1. Zr2CrMnCo2 (space group Cmcm), biaxial ε∥ = +3%, (100) plane: HSE06 (remark: doubtful: it relaxed to a cell whose proportions differ from the given one's by over 8%) theoretical energy band gap 0.00 eV
2. Fe2Mn3Pt (space group P-3m1), biaxial ε∥ = -2.4%, (0001) plane: GGA-PBEsol theoretical energy band gap 0.00 eV
3. Y2ZrP3 (space group P-3m1): mBEEF theoretical energy band gap 0.00 eV
4. SrV10O15 (space group Cmce): optB88-vdW theoretical energy band gap 0.00 eV
5. TaNbCo4 (space group P-3m1): HISS theoretical energy band gap 0.00 eV
6. Mn6NiAl (space group Pm-3): GGA-PBEsol theoretical energy band gap 0.00 eV
7. cristobalite-type GeO2 (space group P41212): DD-RSH-CAM theoretical energy band gap 8.27 eV; vs experiment: GeO2 (rutile, P42/mnm): band gap = 4.68 eV
8. Mg3Cd2HgTe6 (space group Cm): HSE06 theoretical energy band gap 1.79 eV
9. ZnSe (space group P63mc), under uniaxial strain of -2.4% in the [11-20] direction, other dimensions fixed: HISS theoretical energy band gap 2.97 eV; vs experiment: unstrained ZnSe (phase not stated): band gap = 2.82 eV (direct (Γ), extrapolated to 0 K)
10. Cd2Be2SSe3 (space group P3m1): r2SCAN0 theoretical energy band gap 3.15 eV
11. Cd4MnPd5 (space group P4/mmm), magnetic moments reversed on every other (100) plane: HSE06 theoretical energy band gap 0.00 eV
12. CrPd2Cu6 (space group C2/m): MS-PBEl theoretical energy band gap 0.00 eV